Calculated properties

Formula & System & Theory & Remark & Activation energy relative to the separately adsorbed reactants [eV] \\
\hline
reaction Ru(EtCp)2* + O* → Ru(cyclo[C(CHCH3)CHCHCHCH])(EtCp)* + OH* on Ru(0001) precovered with 7.5 O per nm² & slab cell with a surface area of 1.59 nm² & rev-vdW-DF2 & this method missed its lab check on clean surfaces' barriers & 1.55 \\
reaction Ir(EtCp)(chd)* + O* → Ir(cyclo[CH2CHCHCHCHCH])(EtCp)* + OH* on Ir(111) & chd: 1,3-cyclohexadiene & RPBE//rev-vdW-DF2 & - & 0.86 \\
the reaction CH3C(C)CH2* + O* → CH3C(C)CH* + OH* on W(110) & - & RPBE//rev-vdW-DF2 & - & 1.29 \\
surface reaction H₂O(ads) + O(ads) → 2 OH(ads) on Mo(110) & - & r²SCAN+rVV10//rev-vdW-DF2 & the same calculation in rev-vdW-DF2 missed its lab check; a lower minimum lies just before the saddle & 0.20 \\
CHCHCCHO + O → CHCHCCO + OH reaction with all species adsorbed on Cu(111) & - & r²SCAN+rVV10//rev-vdW-DF2 & the same calculation in rev-vdW-DF2 missed its lab check & 1.53 \\
Mo(NH)F₂* + H* → Mo(NH)F* + HF* on the Mo/N-terminated β-Mo₂N(001) surface & - & RPBE//rev-vdW-DF2 & - & 1.62 \\
the reaction CH3CH* + O* → CH2CH* + OH* on Rh(211) & - & RPBE//rev-vdW-DF2 & - & 1.45 \\
AlH(CH₃)₂Br(ads) + TiBr₃(ads) → Ti(CH₃)Br₃(ads) + AlH(CH₃)Br(ads) on Al-terminated γ-TiAl(110) & - & RPBE//rev-vdW-DF2 & a bond is so stretched that an adsorbate may be little more than its pieces; may include the slab's own magnetism; the path may rise further; the barrier may be far too high, as the path may not begin at the reactant's lowest pose; only an estimate, as no saddle converged & 0.74 \\
the reaction TiCpNCl2* + H* → TiCpNCl* + HCl* on N/Ti-terminated TiN(100) & - & r²SCAN+rVV10//rev-vdW-DF2 & the same calculation in rev-vdW-DF2 missed its lab check; a lower minimum lies just before the saddle; probably too high; only an estimate, as no saddle converged; a reactant or product has no intact minimum & 2.30 \\
elementary step Al(C₂H₅)₃Cl* + RhCl₂* → Al(C₂H₅)₂Cl* + Rh(C₂H₅)Cl₂* on Al/Rh-terminated RhAl(110) & - & r²SCAN+rVV10//rev-vdW-DF2 & the same calculation in rev-vdW-DF2 missed its lab check; the saddle is only one stage's, and another may be higher; DFT didn't follow the whole path & 0.80 \\
reaction CoCp(CO)2* + H* → Co(CO)2* + CpH* on Al/Co-terminated CoAl(110) & - & optB88-vdW//rev-vdW-DF2 & the same calculation in rev-vdW-DF2 missed its lab check; the program warned about an electronic state; only an estimate, as no saddle converged & 1.47 \\
reaction Me-amd* + HI* → HMe-amd* + I* on Ni(111) & HMe-amd: N,N'-dimethylacetamidine, Me-amd: N,N'-dimethylacetamidinate & r²SCAN+rVV10//rev-vdW-DF2 & the same calculation in rev-vdW-DF2 missed its lab check & 0.22 \\